Simulation summary

Task: estimate the HSE06@PBE result for Pt₃ZnO₆ (Cmmm) (+1% uniaxial deformation along [100]).
Answer: calculated bandgap 1.22 eV

Task: estimate the PBEsol result for V₄Co₄N (Imm2) (under uniaxial strain of -3% in the [010] direction, other dimensions fixed).
Answer: total magnetic moment per atom 0.11 μ_B/atom